r2SCAN meta-GGA gives TaPtSi (F-43m) a cell length a of 5.974 Å, a density ρ of 12.59 g/cm³, an average nearest-neighbour interatomic distance of 2.587 Å and an average distance from Pt to its 8 nearest neighbors of 2.587 Å. r2SCAN meta-GGA predicts that a substitutional Br impurity at the Te site (BrTe) (site 2 of 2) in In4SbTe3 (I4/mmm, tetragonal) (site fraction 1/12) has a cell length a of 6.206 Å, a lattice parameter c of 12.36 Å, a mean dopant–neighbour distance over the 6 closest atoms of 3.166 Å and a relative change in mean atomic volume of 0.633 %. r2SCAN meta-GGA gives GaZn2AuSr (Fmm2, orthorhombic) a cell length a of 6.239 Å, a unit-cell parameter b of 6.229 Å, a lattice parameter c of 10.66 Å, a density ρ of 7.777 g/cm³, an average nearest-neighbour interatomic distance of 2.720 Å and an average distance from Sr to its 18 nearest neighbors of 3.486 Å. r2SCAN meta-GGA predicts that RhCoBaGe2 (I-4m2, tetragonal) has a cell length a of 4.091 Å, a lattice parameter c of 12.29 Å, a density ρ of 7.176 g/cm³, an average nearest-neighbour interatomic distance of 2.590 Å and a minimum atomic pair distance r_min of 2.378 Å. r2SCAN meta-GGA gives TiZrLa2O7 (Imma, orthorhombic) a cell length a of 7.508 Å, a unit-cell parameter b of 7.514 Å and a lattice parameter c of 10.63 Å. r2SCAN meta-GGA predicts that Sb substituting for Al (site 1 of 3) in TiAl2 (Cmmm) (1 in 24) has a cell length a of 3.933 Å, a unit-cell parameter b of 12.17 Å, a lattice parameter c of 3.997 Å, a mean dopant–neighbour distance over the 12 closest atoms of 2.872 Å and a relative change in mean atomic volume of 1.425 %. r2SCAN meta-GGA predicts that Ag2Al (P21/m) has a cell length a of 4.802 Å, a unit-cell parameter b of 2.999 Å, a lattice parameter c of 7.208 Å, a density ρ of 8.110 g/cm³, an average nearest-neighbour interatomic distance of 2.731 Å and a β (conventional cell) of 106.8 deg. As measured, Ag2Al (Mg type (hP2), P63/mmc) has a density of 8.12 g/cm³. r2SCAN meta-GGA gives Cd substituting for Zn in MgZnS2 (Pmn21) (1 in 16) a cell length a of 3.920 Å, a unit-cell parameter b of 6.827 Å, a lattice parameter c of 6.364 Å, a mean dopant–neighbour distance over the 4 closest atoms of 2.523 Å and a relative change in mean atomic volume of 0.904 %. r2SCAN meta-GGA predicts that a substitutional Zn impurity at the Ni site (ZnNi) in Cu2NiMo (P4mm, tetragonal) (site fraction 1/8) has a cell length a of 2.590 Å, a lattice parameter c of 7.333 Å, a mean dopant–neighbour distance over the 12 closest atoms of 2.597 Å and a relative change in mean atomic volume of 0.700 %. r2SCAN meta-GGA predicts that TaHf2C2N (P3m1, trigonal) has a cell length a of 3.222 Å, a lattice parameter c of 7.862 Å, a density ρ of 13.53 g/cm³, an average nearest-neighbour interatomic distance of 2.243 Å and a minimum atomic pair distance r_min of 2.197 Å. r2SCAN meta-GGA predicts that Ti2Zr3Mg (P4/mmm, tetragonal) has a cell length a of 3.047 Å and a lattice parameter c of 13.74 Å. r2SCAN meta-GGA predicts that Fe substituting for In (site 1 of 8) in In2PAs (Cm) (1 in 16) has a cell length a of 14.01 Å, a unit-cell parameter b of 4.228 Å, a lattice parameter c of 14.63 Å, a mean dopant–neighbour distance over the 4 closest atoms of 2.429 Å and a relative change in mean atomic volume of -1.539 %. rVV10 gives a substitutional Sr impurity at the In site (SrIn) (site 1 of 2) in rhombohedral InSe (site fraction 1/14) a cell length a of 4.181 Å, a lattice parameter c of 25.09 Å, a mean dopant–neighbour distance over the 4 closest atoms of 3.010 Å and a relative change in mean atomic volume of 2.827 %. r2SCAN meta-GGA gives PtPdCuSn (I-4m2) a cell length a of 4.066 Å and a lattice parameter c of 7.459 Å. r2SCAN meta-GGA gives a substitutional In impurity at the Mg site (InMg) (site 1 of 3) in Ga2Mg6Sr (P4/mmm, tetragonal) (site fraction 1/24) a cell length a of 4.539 Å, a lattice parameter c of 10.23 Å, a mean dopant–neighbour distance over the 12 closest atoms of 3.184 Å and a relative change in mean atomic volume of -0.306 %. r2SCAN meta-GGA gives a substitutional B impurity at the C site (BC) in AlTa2HfC2 (P63/mmc, hexagonal) (site fraction 1/16) a cell length a of 3.154 Å, a lattice parameter c of 19.17 Å, a mean dopant–neighbour distance over the 6 closest atoms of 2.260 Å and a relative change in mean atomic volume of 0.469 %. r2SCAN meta-GGA predicts that I substituting for Te (next to 3 Ca and 3 Sr) in SrCa2Te3 (P-3m1) (1 in 12) has a cell length a of 4.587 Å, a lattice parameter c of 11.21 Å, a mean dopant–neighbour distance over the 6 closest atoms of 3.373 Å and a relative change in mean atomic volume of -0.344 %. r2SCAN meta-GGA gives NiPt4V3 (Pmmm, orthorhombic) a cell length a of 3.803 Å, a unit-cell parameter b of 3.810 Å and a lattice parameter c of 7.594 Å. HSE06 hybrid DFT gives LiAlSe2 (I-42d) a cell length a of 5.867 Å and a lattice parameter c of 10.78 Å. DFT (PBEsol) gives Mn substituting for Ti in TiNiCuZn (F-43m) (1 in 8) a cell length a of 5.836 Å, a mean dopant–neighbour distance over the 8 closest atoms of 2.495 Å and a relative change in mean atomic volume of -0.683 %. r2SCAN meta-GGA gives Ge substituting for Al in Ti2VIr2CoAl2 (P-4m2) (1 in 8) a cell length a of 4.294 Å, a lattice parameter c of 6.090 Å, a mean dopant–neighbour distance over the 14 closest atoms of 2.813 Å and a relative change in mean atomic volume of 0.140 %. r2SCAN meta-GGA gives hexagonal Nb5Si3 a cell length a of 7.555 Å and a lattice parameter c of 5.253 Å. In the lab, it shows a = 7.536, c = 5.248 Å (γ, Mn5Si3 type (D88)). r2SCAN meta-GGA gives B20 RuGe (P213, cubic) a cell length a of 4.857 Å, a density ρ of 10.07 g/cm³, an average nearest-neighbour interatomic distance of 2.450 Å and an average distance from Ru to its 13 nearest neighbors of 2.779 Å. Experimentally, RuGe (P213) has a = 4.846 Å (FeSi type, x-ray diffraction). r2SCAN meta-GGA gives Ca substituting for Ga in InGaZnO4 (R3m) (1 in 7) a cell length a of 3.329 Å, a lattice parameter c of 25.98 Å, a mean dopant–neighbour distance over the 5 closest atoms of 2.202 Å and a relative change in mean atomic volume of 1.955 %.